Computed values

[HSE06 ΔSCF on r²SCAN geometries] InGaZnO4 (amorphous, quench rate = 3 K/ps), Zn atom (neighbours O at 1.85, 1.87 and 2.00 Å; nearest metal Ga at 3.04 Å; 2.22 Å from the defect) at an O vacancy (charge +2; the missing O was bonded to 1 In, 1 Ga and 2 Zn; nearest metals Zn at 2.2 Å, In at 2.5 Å, Ga at 2.7 Å, Zn at 3.0 Å and In at 3.5 Å) (remark: not checked against measurements; a learned potential made the glass; includes a lasting rearrangement of the glass; without the cell's charged background, about 0.2 eV higher per unit of positive charge): ΔE_B(Zn 2p) with respect to the pristine-film Zn average = 1.14 eV